## Ir(CH2CHCH)(CO)3/IrAl(110) with mixed Al/Ir termination
rev-vdW-DF2 results
minimum bond length from adsorbed-species iridium to surface aluminum: 2.47 Å
shortest iridium-iridium bond from adsorbate to surface: 2.79 Å
minimum bond length from adsorbed-species carbon to surface iridium: 2.05 Å
minimum bond length from adsorbed-species carbon to surface aluminum: 2.31 Å
r_max(Ir–C), adsorbate-internal bonds: 2.29 Å
length of the longest C-C bond within the adsorbed species: 1.49 Å